1. Cs₂KI₃, film with its surfaces parallel to the (112̄0) planes, around 10 Å thick, {110} surface in the parent cubic setting, substitutional Tl on the outermost Cs sites: HSEsol EA 2.23 eV
2. Cd₃HgSe₄(1 1 0) slab (space group Pmc2₁, No. 26), 11.3 Å slab: HSE06 hybrid DFT EA 4.31 eV
3. NaBaAgSnSe₄(1 0 0) slab (space group I4̄, No. 82), 7.4 Å slab: mBEEF EA 3.80 eV
4. Ga₂AlPAs₂(0 1 0) slab (space group Imm2, No. 44), 7.9 Å slab: DFT (PBEsol) EA 4.22 eV